Simulation summary

Task: estimate the DFT (r2SCAN) result for rhombohedral NaYS2 (space group No. 166) (absolute temperature 300 K).
Answer: phonon frequency at 50% of cumulative κ_lat (grain size 100 nm) 93 cm⁻¹ and phonon frequency at 90% of cumulative κ_lat (grain size 100 nm) 185 cm⁻¹

Q: What does r2SCAN+U give for Fe3Ge2O8 (space group P21/c) (at 300 K)?
A: The phonon frequency at 50% of cumulative κ_lat (grain size 100 nm) is 75 cm⁻¹ and the phonon frequency at 90% of cumulative κ_lat (grain size 100 nm) is 170 cm⁻¹.

Q: What does r2SCAN+U give for orthorhombic Mn2O3F (space group No. 38) (absolute temperature 600 K)?
A: The phonon frequency at 50% of cumulative κ_lat (grain size 100 nm) is 148 cm⁻¹ and the phonon frequency at 90% of cumulative κ_lat (grain size 100 nm) is 355 cm⁻¹.

Task: estimate the DFT (r2SCAN) result for orthorhombic CuCrHfS4 (space group No. 74) (absolute temperature 300 K).
Answer: phonon frequency at 50% of cumulative κ_lat (grain size 100 nm) 55 cm⁻¹ and phonon frequency at 90% of cumulative κ_lat (grain size 100 nm) 183 cm⁻¹